{"formula": "Hf4MoC5", "sg": "R-3m", "case": "neutral C_{i}, 30-atom cell", "xc": "TM", "near-Fermi-level density of states (DOS, window half-width ≈ 0.4 eV) [states/eV per atom]": 0.223}
{"formula": "1T-PtS2", "sg": "P-3m1", "case": "Ca substituting for Pt, 1 in 9", "xc": "SevenNet-l3i5 (machine-learned potential)", "remark": "doubtful: it includes the strain energy of another functional's geometry", "energy of substitution [eV]": -1.47}
{"formula": "In3AlNP3", "sg": "Cm", "case": "neutral P vacancy (site 6 of 6), 48-atom cell, from the pure elements", "xc": "optPBE-vdW", "remark": "doubtful: it includes the strain energy of another functional's geometry", "ΔEf [eV]": 1.52}
{"formula": "NiPt3TiSi3", "sg": "Cmm2", "xc": "r2SCAN", "mean interatomic distance between platinum and its 12 nearest neighbouring atoms [Å]": 2.727}
{"formula": "ordered Sn0.6Ge0.4", "sg": "Imma", "xc": "r2SCAN", "ΔHf [eV per atom]": 0.07}
{"formula": "Te2Br", "sg": "Pnma", "case": "Cl_{Br} (site 2 of 2), 1 in 16", "xc": "r2SCAN+rVV10", "energy of substitution [eV]": -0.13}
{"formula": "TiIrCoAl(110) surface", "sg": "P4mm", "case": "6.4 Å film", "xc": "PBEsol", "near-Fermi-level density of states (DOS, window half-width ≈ 0.2 eV) [states/eV per atom]": 0.635}
{"formula": "thortveitite-type In2Ge2O7", "case": "Cr_{In}, 1 in 6", "xc": "PBEsol", "total spin magnetic moment of the cell [μ_B]": 3, "maximum atom-resolved spin moment [μ_B]": 2.498}
{"formula": "johachidolite CaAlB3O7", "case": "neutral v_{Al}, 48-atom cell, from the pure elements", "xc": "r2SCAN", "ΔEf [eV]": 12.46}
{"formula": "Y2Sc5GaN8", "sg": "C222", "case": "neutral v_{N} (next to 1 Ga, 4 Sc and 1 Y), 32-atom cell, from the pure elements", "xc": "PBEsol", "ΔEf [eV]": 2.56}
{"formula": "Hf3Zn2", "sg": "P4/mmm", "case": "(110) surface, 6.8 Å film", "xc": "r2SCAN", "near-Fermi-level density of states (DOS, window half-width ≈ 0.2 eV) [states/eV per atom]": 0.868}
{"formula": "SrPdPb3", "sg": "Fmm2", "xc": "r2SCAN", "remark": "doubtful: the k-mesh, or the interpolation on it, may be too coarse", "a [Å]": 7.099, "unit cell dimension b [Å]": 7.133, "c [Å]": 11.56}
{"formula": "RhCuSe4(100) surface", "sg": "P2/m", "case": "19.2 Å film", "xc": "LDA", "remark": "doubtful: it includes the strain energy of another functional's geometry", "γ_surf [J m⁻²]": 0.57}
{"formula": "MgAl2GeN4", "sg": "Pm", "case": "O_{N} (next to 1 Al, 1 Ge and 2 Mg), 1 in 16", "xc": "r2SCAN+D3(BJ)-ATM", "energy of substitution [eV]": -1.13}
{"formula": "La2Pt3PdSn2", "sg": "P3m1", "xc": "HSE06", "remark": "doubtful: it includes the strain energy of another functional's geometry", "ΔHf [eV per atom]": -1.09}
{"formula": "Ru5Rh(001) surface", "sg": "C2/m", "case": "8.5 Å film", "xc": "HSE06", "WF [eV]": 4.97}
{"formula": "SrPtPoO6", "sg": "P312", "case": "neutral Po_{i}, 27-atom cell", "xc": "SCAN", "theoretical widest DOS gap near the Fermi level EF [eV]": 0.591, "theoretical electronic gap between occupied and empty levels [eV]": 0.591}
{"formula": "Ag4Zn2Al", "sg": "Cmmm", "case": "In substituting for Al, 1 in 4", "xc": "PBEsol", "energy of substitution [eV]": 0.35}
{"formula": "TiNb2Ge6(001) surface", "sg": "C222", "case": "6.8 Å film", "xc": "HSE06", "WF [eV]": 4.23}
{"formula": "Cs3Li3Fe3AsS5", "sg": "P1", "case": "far pair", "xc": "HSE06", "remark": "doubtful", "theoretical widest DOS gap near the Fermi level EF [eV]": 1.070}
{"formula": "CoPt2O6", "case": "(10-10)-oriented film, about 13 Å thick (on the ordered crystal's own axes), with S for the outermost O", "xc": "HSE03", "magnetic moment [μ_B/atom]": 0.41}
{"formula": "ScGaAl", "sg": "Pnma", "xc": "HSE06", "near-Fermi-level density of states (DOS, window half-width ≈ 0.4 eV) [states/eV per atom]": 0.439}
{"formula": "SrCaMnSe3", "sg": "Cmcm", "xc": "r2SCAN", "remark": "not the ground state", "a [Å]": 4.199, "unit cell dimension b [Å]": 13.79, "c [Å]": 11.14}
{"formula": "Ge3Si2C(11-20) surface", "sg": "P3m1", "case": "7.4 Å film", "xc": "PET-OMAD-S (machine-learned potential)", "γ_surf [J m⁻²]": 0.96}
{"formula": "Pd5Ni", "sg": "C2/m", "xc": "HSE06", "cell volume per atom [Å^3/atom]": 14.6}
{"formula": "SrZrO3", "sg": "Pnma", "case": "In_{Sr}, 1 in 8", "xc": "r2SCAN", "total spin magnetic moment of the cell [μ_B]": 1, "maximum atom-resolved spin moment [μ_B]": 0.227}
{"formula": "RhCo2Ni2Al5", "sg": "P4/mmm", "case": "(110) surface, 4.0 Å film", "xc": "PBEsol+SOC", "remark": "doubtful", "magnetic moment [μ_B/atom]": 0.15}
{"formula": "Hf3PtCu2Zn3(10-10) surface", "sg": "P-62m", "case": "17.7 Å film", "xc": "r2SCAN", "average nearest-neighbour interatomic distance [Å]": 2.577, "film thickness (nucleus to nucleus) [Å]": 16.31, "shortest interatomic contact [Å]": 2.470}
{"formula": "WCrMn4", "sg": "F-43m", "case": "Mo_{W}, 1 in 4", "xc": "PBEsol", "near-Fermi-level density of states (DOS, window half-width ≈ 0.4 eV) [states/eV per atom]": 1.350}
{"formula": "RuSn2", "sg": "I4/mcm", "case": "Ir_{Ru}, 1 in 8", "xc": "r2SCAN", "near-Fermi-level density of states (DOS, window half-width ≈ 0.4 eV) [states/eV per atom]": 0.574}
{"formula": "A15 Ta3Au", "sg": "Pm-3n", "xc": "HSE06", "near-Fermi-level density of states (DOS, window half-width ≈ 0.4 eV) [states/eV per atom]": 0.904}
{"formula": "MgWPd6", "sg": "P4/mmm", "case": "neutral Mg_{W}, 32-atom cell, from the pure elements", "xc": "r2SCAN-L", "remark": "doubtful: it includes the strain energy of another functional's geometry", "ΔEf [eV]": -2.16}